First-principles data

DFT-PBE gives Li₂Ca₄AgCd (space group R3̄m) (remark: without LO-TO splitting) a maximum zone-center phonon frequency (no LO-TO splitting) of 263 cm^-1.
PBE+D3(BJ) gives ordered W₀.₅Mo₀.₅S₂ (space group P6̄m2) (-2% uniaxial strain along [1-100]) (remark: without LO-TO splitting) a maximum zone-center phonon frequency (no LO-TO splitting) of 470 cm^-1.